First-principles data

CdHgTe2 (space group P4/mmm) / MACE-MPA-0 (machine-learned potential) / Voigt–Reuss–Hill shear modulus: 15.90 GPa / VRH-averaged elastic modulus E: 42.41 GPa / c11: 63.16 GPa / c12: 35.91 GPa / c13: 28.85 GPa / c33: 68.77 GPa
Co2B (space group Pnma, No. 62) / SevenNet-l3i5 (machine-learned potential) (remark: doubtful: it relaxed to a cell whose proportions differ from the given one's by over 8%) / energy relative to the I4/mcm phase: 29.04 meV atom⁻¹
Zn3Cd4MgTe8 (space group P3m1, No. 156) / PET-MAD-S 1.6 (machine-learned potential) (remark: without LO-TO splitting) / highest optical phonon frequency at Γ: 278 cm^-1
SnHf2S5Se (space group P3m1, No. 156), +1.5% biaxial strain in the (0001) plane / rev-vdW-DF2 / harmonic average of the effective mass of holes over crystal directions: 0.320 m_0 / total energy per atom referenced to zero strain: 4.621 meV atom⁻¹ / average in-plane stress (tensile positive): 2.208 GPa